DFT results

According to PBE+D3(BJ), monoclinic MoS3Se3W2 (Cm, monoclinic) has a V/N of 18.6 Å^3/atom. At the rSCAN level, a 2D slab of Pt2S3Te shows an E_vac − E_VBM of 6.03 eV. At the HSE level, substitutional Br on the Se site (next to 1 Cd and 3 Mg) in hexagonal CdMgSe2 (P63mc, hexagonal) (with 25% bromine) (remark: doubtful) shows a total spin moment ms of the cell of 0.125 μ_B and a largest local magnetic moment (spin contribution) of 0.011 μ_B. According to BLYP, Fe substituting for Ni (site 1 of 2) in PtNi3Si8 (P4/mmm) (1 in 6) has a DOS within ~0.4 eV of EF of 0.249 states/eV per atom. According to GGA-PBEsol, substitutional Al on the Si site in orthorhombic NiSiTi (1 in every 8 substituted) has a substitution energy E_sub of 1.59 eV. According to LAK, a (110) slab of cadmium telluride (CdTe) (11.7 Å thin film) (remark: doubtful: it includes the strain energy of another functional's geometry) has a surface formation energy of 0.30 J m⁻². At the HSE06@PBE level, orthorhombic Ge2N2O (Cmc21, orthorhombic) shows a computed band gap of 3.97 eV. According to GGA-PBEsol, a neutral vacancy on the Hf sublattice in orthorhombic C3HfNbTa (Imm2, orthorhombic) (30-site supercell, all Δμ = 0 relative to the elemental phases) has a defect formation enthalpy ΔHf of 6.15 eV. At the GGA-PBE level, orthorhombic In2MgSn (Cmmm, orthorhombic) shows a bulk modulus of 40 GPa. At the GGA-PBEsol level, substitutional Al on the Cd site in a sheet of cadmium iodide (CdI2) (+2.25% in-plane biaxial strain, 8.33% Al doping) shows a work function Φ of 3.99 eV. According to PBE+D3(BJ), ZnI2O6 (P3) has a formation enthalpy of -0.70 eV per atom. At the GGA-PBE level, orthorhombic Co3Pd (Imm2, orthorhombic) shows a total magnetic moment per atom of 1.37 μ_B/atom.